Computed values

compound, space group, system, functional, remark, net spin moment of the cell [μB], largest spin moment on one atom [μB]
Zn2PBr, No. 160, "neutral Zn monovacancy (3-fold site), periodic cell with 28 atoms", PBE+D3, doubtful, 0.110, 0.023
Ba2SrTi3O9, No. 99, "substitutional Ga on the Ti site (site 2 of 3), site fraction 1/6", DFT-PBE, "doubtful: the moment doesn't fit the electron count, so bands are partly filled on this k-mesh", 0.544, 0.065